First-principles data

Mn₂ReFeB₄ (Pm) | GGA-PBEsol | excess enthalpy over a mechanical mixture of Pm Mn₃FeB₄ and Pm Re₃FeB₄ -2.426 meV per atom | Hill-averaged Poisson ratio 0.268 | aggregate compressional wave velocity V_P 7.347 km/s | polycrystalline transverse sound velocity 4.138 km/s | Debye temperature from elastic wave velocities 670.9 K